DFT results

* BN (space group F-43m), Si on B's site next to interstitial H, charge +1, spin 1/2, about C3v symmetry, nucleus: N with 4 B at 1.56 to 1.60 Å and 1 H at 1.79 Å, 1.79 Å from the atom with the most spin, mean of 3 alike: HSE (remark: this charge is never the stable one) principal ¹⁴N hyperfine value (smallest in size) 14.9 MHz, principal ¹⁴N hyperfine value (middle in size) 15.1 MHz, principal ¹⁴N hyperfine value (largest in size) 25.0 MHz, core-polarization part of the isotropic ¹⁴N hyperfine coupling -2.70 MHz
* wurtzite gallium nitride (space group P6<sub>3</sub>mc), (As<sub>N</sub> + Li<sub>Ga</sub>) complex, charge -1, spin 1/2, about C3v symmetry, nucleus: N with 3 Ga at 1.89 to 1.90 Å and 1 Li at 1.96 Å, 3.05 Å from the atom with the most spin, mean of 3 alike: HSE principal ¹⁴N hyperfine value (smallest in size) 9.61 MHz, principal ¹⁴N hyperfine value (middle in size) 9.65 MHz, principal ¹⁴N hyperfine value (largest in size) 23.0 MHz, core-polarization part of the isotropic ¹⁴N hyperfine coupling -4.32 MHz